compound, case, theory, remark, result
"hydroxylated α-cristobalite SiO2(101) (single silanols, 4.9 OH/nm²)", "band of the rock of CH3 bonded to N (mixed with the bend of NH bonded to C and Hf; the lower in wavenumber of 2 such; one mode per cell) at the reacting site after the step O-HfCl3* + MeNH2 → O-HfCl2(NHMe)* + HCl (earlier: HfCl4 binds at O-H and loses Cl as HCl), cell area 1.6 nm²", rev-vdW-DF2, not checked against measurements; the product may have lower forms, out-of-plane IR intensity per cell 51 km/mol
amorphous InGaZnO4 with 6.9 OH/nm², "band of the Ga-O stretch of O bonded to Ga and Si (one mode per cell) at the reacting site after the step O-Si(SiCl3)Cl2* + H2O → O-Si(SiCl3)Cl(OH)* + HCl (earlier: Si2Cl6 binds at O-H and loses Cl as HCl; SiCl3 = trichlorosilyl), cell area 1.2 nm²", rev-vdW-DF2, "not checked against measurements; one small patch, and a learned potential made the glass; the product may have lower forms", out-of-plane IR intensity per cell 4.8 km/mol
amorphous HfO2 with 6.7 OH per nm², "band of the Hf-O stretch of O bonded to two Hf (mixed with the Hf-O stretch of OH bonded to two Hf; one mode per cell) at the reacting site before the step O-H* + O-HfCl3* → (O)2HfCl2* + HCl (earlier: HfCl4 binds at O-H and loses Cl as HCl), 1.2 nm² cell", DFT-PBEsol, "not checked against measurements; one small patch, and a learned potential made the glass; less sure, as it couples to atoms that were held", out-of-plane IR intensity per cell 2.4 km/mol
β-Si3N4(0001) surface terminated with 6.0 NH2 and 6.0 NH per nm², "band of the scissor of NH2 bonded to Si (3 modes per cell) at the reacting site after the step N-H* + HfBr4 → N-HfBr3* + HBr, cell area 1.5 nm²", rev-vdW-DF2, not checked against measurements; the product may have lower forms, out-of-plane IR intensity per cell 43 km/mol
4H-SiC(0001) passivated with one OH group per surface silicon, "band of the torsion of OH bonded to Si (mixed with the motion of the slab's own bonds; 2 modes per cell) at the reacting site before the step O-H* + MoO2Cl2 → O-MoO2Cl* + HCl, cell area 1.0 nm²", rev-vdW-DF2, "not checked against measurements; an idealized termination; less sure, as it couples to atoms that were held", out-of-plane IR intensity per cell 0.1 km/mol
otherwise H-terminated Si(001)-2×1, "band of the rock of GeH3 bonded to Ge (2 modes per cell) at the reacting site after the step Ge2H6(g) → Ge2H5* + H* (at the two atoms of one dimer (bare Si and bare Ge)), cell area 2.4 nm²", DFT-PBEsol, not checked against measurements; the product may have lower forms, out-of-plane IR intensity per cell 6.6 km/mol
bare ruthenium (0001) substrate, "band of the skeletal bend at N bonded to two C, Ru and Ti (2 modes per cell) at the reacting site after the step Ti(NMe2)4 → Ti(NMe2)3* + NMe2*, cell area 1.0 nm²", r2SCAN+rVV10, not checked against measurements; the product may have lower forms, out-of-plane IR intensity per cell 0.6 km/mol
hydroxylated hexagonal La2O3(0001) surface with 10.0 OH/nm², "band of the bend of OH bonded to three La (the 3rd highest in wavenumber of 4 such; 3 modes per cell) at the reacting site after the step O-H* + O-HfCl3* → (O)2HfCl2* + HCl (earlier: HfCl4 binds at O-H and loses Cl as HCl), cell area 1.2 nm²", DFT-PBEsol, "not checked against measurements; one of several forms of this termination; the product may have lower forms; less sure, as it couples to atoms that were held", out-of-plane IR intensity per cell 0.6 km/mol
hydroxylated α-Al2O3(0001) with a bridging OH density of 15.3 nm⁻², "band of the bend of OH bonded to two Al (the 3rd highest in wavenumber of 4 such; 2 modes per cell) at the reacting site before the step Ru(chd)(CO)3 → Ru(chd)(CO)2* + CO (chd = 1,3-cyclohexadiene), cell area 1.4 nm²", r2SCAN+rVV10, "not checked against measurements; less sure, as it couples to atoms that were held", out-of-plane IR intensity per cell 3.6 km/mol
bare Mo(110), "band of the symmetric C-H stretch of CH3 bonded to C (one mode per cell) at the reacting site after the step ZnEt2 → ZnEt* + Et*, 1.1 nm² cell", r2SCAN+rVV10, not checked against measurements; the product may have lower forms, out-of-plane IR intensity per cell 1.8 km/mol
bare Al(111), "band of the bend of CH bonded to two C (mixed with the bend of CH bonded to two C and Ru; bend of CH bonded to Al and two C; the 2nd highest in wavenumber of 6 such; one mode per cell) at the reacting site after the step RuCp2 → Ru(C5H5)* + C5H5*, 1.1 nm² cell", r2SCAN+rVV10, not checked against measurements; the product may have lower forms, out-of-plane IR intensity per cell 0.0 km/mol
"hydroxylated bixbyite In2O3(111), with 3.4 bridging OH per nm²", "band of the symmetric Mo-O stretch of O bonded to In and Mo (one mode per cell) at the reacting site after the step O-H* + MoO2Cl2 → O-MoO2Cl* + HCl, 1.8 nm² cell", DFT-PBEsol, not checked against measurements; noisy force constants; the product may have lower forms, out-of-plane IR intensity per cell 82 km/mol
bare iridium (111) substrate, "band of the in-plane vibration of H bonded to three Ir (the higher in wavenumber of 2 such; one mode per cell) at the reacting site before the step F* + H* → HF (earlier: HF dissociates at a bond to H), cell area 1.0 nm²", DFT-PBEsol, not checked against measurements, out-of-plane IR intensity per cell 0.1 km/mol
AlN(10-10) slab with a single H adsorbed on every top-layer N and a single OH on every top-layer Al, "band of the antisymmetric Al-N stretch of NH bonded to three Al (2 modes per cell) at the reacting site before the step O-H* + MoO2Cl2 → O-MoO2Cl* + HCl, cell area 0.9 nm²", DFT-PBEsol, "not checked against measurements; less sure, as it couples to atoms that were held; rough, from few k-points", "I_IR per cell (in-plane, x + y) 260 km/mol"
"Ge(100)-p(2×2) (clean, buckled dimers)", "band of the Ge-N stretch of N bonded to two C and Ge (the higher in wavenumber of 2 such; one mode per cell) at the reacting site after the step Hf(NEtMe)4 → Hf(NEtMe)3* + NEtMe*, cell area 1.3 nm²", DFT-PBEsol, "not checked against measurements; another conformer than in r2SCAN+rVV10; the product may have lower forms; rough, from few k-points", "I_IR per cell (in-plane, x + y) 63 km/mol"